Calculated properties

Within DFT-r2SCAN, tetragonal K2V3O8 (P4bm) is found to have a formation energy of -2.59 eV/atom. MgNbFe4 (F-43m) was studied in DFT-r2SCAN, where its formation energy equals 0.02 eV/atom.